{"compound": "PrNi2Hg", "space_group": "Pnma", "method": "DFT (PBE)", "atomic volume [A^3/atom]": 20}
{"compound": "Li2SiO3", "space_group": "Cmc21", "method": "DFT (PBEsol)", "static k value": 6, "experimental value": "static permittivity 6.7 (1 kHz to 10 MHz)"}